First-principles data

[r²SCAN] Sm2US5 in Pnma, at 600 K: cubic anharmonic force as a percentage of the harmonic force at classical thermal displacements = 24, four-phonon percentage of the total scattering rate of heat-carrying phonons = 6, percentage contribution of tunneling to thermal conductivity = 24
[HSE06 + spin-orbit coupling] O1-NiO2 in P-3m1, #164, mobile electrons: maximum power factor divided by relaxation time at 300 K = 24 ×10¹⁰ W/(m K² s), maximum power factor divided by relaxation time at 600 K = 64 ×10¹⁰ W/(m K² s), maximum power factor divided by relaxation time at 900 K = 100 ×10¹⁰ W/(m K² s)